{"formula": "CoFe4Ni", "sg": "Pm", "xc": "PBEsol", "E_form [eV per atom]": 0.02}
{"formula": "Al2Cu4NbTi", "sg": "Pmm2", "xc": "r2SCAN+rVV10", "remark": "doubtful: it includes the strain energy of another functional's geometry", "E_form [eV per atom]": -0.14}
{"formula": "cubic Ag2O", "sg": "Pn-3m", "observed": "formation enthalpy -31.05 kJ/mol (298.15 K)", "xc": "MACE-MPA-0 (machine-learned potential)", "E_form [eV per atom]": -0.18}
{"formula": "Mg2O6SnTi", "sg": "P4mm", "xc": "PBE", "E_form [eV per atom]": -2.25}
{"formula": "HfN4Nb2Ta", "sg": "P-6m2", "case": "P-6m2 ordering, 20% unlike pairs", "xc": "PBE", "E_form [eV per atom]": -1.21}
{"formula": "W2MoO9", "sg": "Cmmm", "xc": "PBEsol", "E_form [eV per atom]": -2.11}
{"formula": "CN4Zr5", "sg": "C2/m", "xc": "PBEsol", "E_form [eV per atom]": -1.79}
{"formula": "AsGeIr6", "sg": "R-3m", "xc": "PBE", "remark": "doubtful: it includes the strain energy of another functional's geometry", "E_form [eV per atom]": 0.35}
{"formula": "Mn3Pd", "sg": "Pm-3m", "xc": "SevenNet-l3i5 (machine-learned potential)", "remark": "not the ground state", "E_form [eV per atom]": 0.14}
{"formula": "MgNi4S6", "sg": "R-3", "xc": "PET-OMat-S (machine-learned potential)", "E_form [eV per atom]": -0.42}
{"formula": "Bi2Ca4NP", "sg": "Amm2", "xc": "PBEsol", "E_form [eV per atom]": -0.90}
{"formula": "NbTi2MoN4", "sg": "P4/mmm", "xc": "MACE-MPA-0 (machine-learned potential)", "E_form [eV per atom]": -1.17}